DFT results

DFT (LDA) predicts that Cs1 H5 K4 in C2/m ((001)-plane biaxial strain: -1%) has an atomic volume of 22 Å3/atom.